We ran DFT-PBEsol on the (010) surface of Cs2BeO2 (C2/m) (11.7 Å film) and found that its surface energy is 0.2 J/m². When the (100) face of As2 Cu1 U1 (P4/nmm) (7.8 Å thick) is calculated with DFT-PBEsol, the surface energy is 1.4 J/m². When the (010) face of Al3 Co1 Cu2 Sc2 Zr1 (Amm2) (17.0 Å thick) is calculated with DFT (LDA) (remark: doubtful: it includes the strain energy of another functional's geometry), the surface energy is 1.7 J/m². When the (11-20) surface of Nb3CrAl2C2 (P3m1) (4.6 Å film) is calculated with PET-OMat-S (machine-learned potential), the surface energy is 2.4 J/m². We ran DFT-PBEsol on the (100) face of Ag2 Ni1 Zn5 (I4/mmm) (10.0 Å thick) and found that its surface energy is 1.2 J/m². We ran HISS on the (100) face of ordered Mg0.4Zn0.6S (I-4m2) (7.7 Å thick) (remark: doubtful: it includes the strain energy of another functional's geometry) and found that its surface energy is 0.6 J/m². When the (101) face of Ge3 Nb1 Ti4 (I4/mcm) (4.5 Å thick) is calculated with DFT-HSE06 (remark: doubtful: it includes the strain energy of another functional's geometry), the surface energy is 1.9 J/m². When the (100) surface of IrB (P4/nmm) (17.1 Å film) is calculated with DFT-r2SCAN, the surface energy is 2.4 J/m².